{"compound": "amorphous InGaZnO4 (cooled at 270 K/ps)", "system": "O atom (bonded to 2 In and 1 Ga; 2.53 Å from the defect) at interstitial H (charge -1; as H on metal; nearest metals Zn at 1.6 Å, In at 1.8 Å, Zn at 3.0 Å, Ga at 3.2 Å and In at 3.3 Å)", "method": "DFT-r2SCAN", "remark": "such values missed their lab check; a learned potential made the glass; usually not the lowest form at this charge; includes a lasting rearrangement of the glass", "¹⁷O C_Q [MHz]": 6.02, "η_Q": 0.36}